[HSE06 on r²SCAN geometries] amorphous In-Ga-Zn oxide (In:Ga:Zn = 1:2:1), metal with a share of the trapped electrons at an O vacancy holding one H (charge -1; with two electrons trapped on metals) (remark: such values missed their lab check; a learned potential made the glass; some sites may ionize in a larger cell; most sites are probably less stable than at charge +1): magnitude of the ⁶⁷Zn quadrupole coupling constant C_Q, averaged over 7 sites where the metal is Zn = 21.3 MHz, smallest magnitude of C_Q = e²qQ/h for ⁶⁷Zn among 7 sites where the species is Zn = 16.9 MHz, highest absolute value of C_Q(⁶⁷Zn) across 7 Zn-occupied sites = 29.5 MHz, variability (1 SD) in the magnitude of the ⁶⁷Zn QCC (C_Q) across 7 Zn-occupied sites = 5.6 MHz
[LAK on r²SCAN geometries] amorphous InGaZnO4 of low density (5.53 g/cm³), metal atom (of those within 4 Å) whose 1s level changes most at an O vacancy (charge +2) (remark: such values missed their lab check; a learned potential made the glass; some sites include a lasting rearrangement of the glass): magnitude of the ⁶⁷Zn quadrupole coupling constant C_Q, averaged over 9 sites where the metal is Zn = 41.8 MHz, smallest magnitude of C_Q = e²qQ/h for ⁶⁷Zn among 9 sites where the species is Zn = 23.6 MHz, highest absolute value of C_Q(⁶⁷Zn) across 9 Zn-occupied sites = 54.9 MHz, variability (1 SD) in the magnitude of the ⁶⁷Zn QCC (C_Q) across 9 Zn-occupied sites = 11.4 MHz, ⁶⁷Zn quadrupole coupling constant magnitude C_Q averaged over the 6 sites where the ⁶⁷Zn bonds to 3 O = 48.9 MHz, ⁶⁷Zn quadrupole coupling constant magnitude C_Q averaged over the 3 sites where the ⁶⁷Zn bonds to 4 O = 27.6 MHz
[r²SCAN] amorphous oxide of Ga and Zn in the atomic ratio 1:1, metal atom (of those within 4 Å) whose 1s level changes most at an O vacancy (charge +2) (remark: such values missed their lab check; a learned potential made the glass; most sites include a lasting rearrangement of the glass): magnitude of the ⁶⁷Zn quadrupole coupling constant C_Q, averaged over 27 sites where the metal is Zn = 32.7 MHz, smallest magnitude of C_Q = e²qQ/h for ⁶⁷Zn among 27 sites where the species is Zn = 9.3 MHz, highest absolute value of C_Q(⁶⁷Zn) across 27 Zn-occupied sites = 55.6 MHz, variability (1 SD) in the magnitude of the ⁶⁷Zn QCC (C_Q) across 27 Zn-occupied sites = 14.2 MHz, ⁶⁷Zn quadrupole coupling constant magnitude C_Q averaged over the 7 sites where the ⁶⁷Zn bonds to 3 O = 51.9 MHz, ⁶⁷Zn quadrupole coupling constant magnitude C_Q averaged over the 20 sites where the ⁶⁷Zn bonds to 4 O = 26.0 MHz